First-principles data

Q: What does MACE-MPA-0 (machine-learned potential) give for GaAgSO₅ in C2/c, No. 15?
A: The bulk modulus K is 69 GPa.

Q: What does HSE06 hybrid DFT give for Cd₂TlBO₃BrCl in R3, No. 146?
A: The ΔHf is -1.53 eV atom⁻¹.

Task: estimate the r2SCAN meta-GGA result for Sn7Ge in I-42m.
Answer: calculated VBM–CBM gap 0.00 eV

Q: What does DFT-LDA give for AgMgCsTe₂ in I4̄m2, No. 119?
A: The ΔHf is -0.84 eV atom⁻¹.

Q: What does DFT-LDA give for BiSnCu in F4̄3m, No. 216?
A: The ΔHf is 0.13 eV atom⁻¹.

Task: estimate the HSE06 hybrid DFT result for Au₄PdCa in F4̄3m, No. 216 (remark: without LO-TO splitting).
Answer: highest Γ-point phonon frequency 222 cm⁻¹

Task: estimate the r2SCAN meta-GGA result for Y₈Si₅C in I4̄, No. 82 ((001) in-plane biaxial strain of -1.2%).
Answer: ε⊥ (normal to the (001) plane) 0.477 %

Task: estimate the DFT-LDA result for In2SnS in I-42d (remark: without LO-TO splitting).
Answer: highest Γ-point phonon frequency 237 cm⁻¹